First-principles data

Calculations on YMgPd4 in F-43m with r²SCAN yield an absorption of a small sphere in water (400 to 700 nm) of 20 μm²/μm³ and an absorption of a small sphere in water (700 to 1350 nm) of 4.8 μm²/μm³. With r²SCAN, we obtain for tetragonal ScPd4Au4 in I4/mmm an absorption of a small sphere in water (400 to 700 nm) of 16 μm²/μm³ and an absorption of a small sphere in water (700 to 1350 nm) of 5.0 μm²/μm³. Calculations on YAgAu2Zn2 in P-3m1 with r²SCAN yield an absorption of a small sphere in water (400 to 700 nm) of 26 μm²/μm³ and an absorption of a small sphere in water (700 to 1350 nm) of 3.7 μm²/μm³. With r²SCAN, we obtain for hexagonal Mg3Ga3Sn in P63/m an absorption of a small sphere in water (400 to 700 nm) of 5.1 μm²/μm³ and an absorption of a small sphere in water (700 to 1350 nm) of 1.6 μm²/μm³. Calculations on Cu2MgTe3 in P21/m with r2SCAN+rVV10 yield an absorption of a small sphere in water (400 to 700 nm) of 15 μm²/μm³ and an absorption of a small sphere in water (700 to 1350 nm) of 1.4 μm²/μm³. Calculations on cubic TiCu4Zn in F-43m with r²SCAN yield an absorption of a small sphere in water (400 to 700 nm) of 14 μm²/μm³ and an absorption of a small sphere in water (700 to 1350 nm) of 3.8 μm²/μm³. With r²SCAN, we obtain for orthorhombic Sc3ZrNi2 in Pmc21 an absorption of a small sphere in water (400 to 700 nm) of 14 μm²/μm³ and an absorption of a small sphere in water (700 to 1350 nm) of 5.9 μm²/μm³. Calculations on Pr3InO in Pm-3m with r²SCAN yield an absorption of a small sphere in water (400 to 700 nm) of 18 μm²/μm³ and an absorption of a small sphere in water (700 to 1350 nm) of 5.6 μm²/μm³. Calculations on tetragonal LaPdCuSb2 in P4/nmm with r²SCAN yield an absorption of a small sphere in water (400 to 700 nm) of 17 μm²/μm³ and an absorption of a small sphere in water (700 to 1350 nm) of 6.0 μm²/μm³. With r²SCAN, we obtain for orthorhombic Y2ZrIr2 in Immm an absorption of a small sphere in water (400 to 700 nm) of 15 μm²/μm³ and an absorption of a small sphere in water (700 to 1350 nm) of 5.4 μm²/μm³. Calculations on rhombohedral Ag5Zn in R-3c with r²SCAN yield an absorption of a small sphere in water (400 to 700 nm) of 26 μm²/μm³ and an absorption of a small sphere in water (700 to 1350 nm) of 1.3 μm²/μm³. Calculations on cubic Sr3Ir4In4 in I-43m with r²SCAN yield an absorption of a small sphere in water (400 to 700 nm) of 22 μm²/μm³ and an absorption of a small sphere in water (700 to 1350 nm) of 8.0 μm²/μm³. Calculations on tetragonal Hf2Ta2Rh in I4/mmm with r²SCAN yield an absorption of a small sphere in water (400 to 700 nm) of 14 μm²/μm³ and an absorption of a small sphere in water (700 to 1350 nm) of 4.8 μm²/μm³. With r²SCAN, we obtain for orthorhombic Ba3Zn2Ga9 in Immm an absorption of a small sphere in water (400 to 700 nm) of 13 μm²/μm³ and an absorption of a small sphere in water (700 to 1350 nm) of 4.3 μm²/μm³. With r²SCAN, we obtain for tetragonal Ca2AgAu3Ga4 in P-4m2 an absorption of a small sphere in water (400 to 700 nm) of 26 μm²/μm³ and an absorption of a small sphere in water (700 to 1350 nm) of 4.5 μm²/μm³. Calculations on orthorhombic AgZn6Ga in Amm2 with r²SCAN yield an absorption of a small sphere in water (400 to 700 nm) of 7.7 μm²/μm³ and an absorption of a small sphere in water (700 to 1350 nm) of 0.68 μm²/μm³.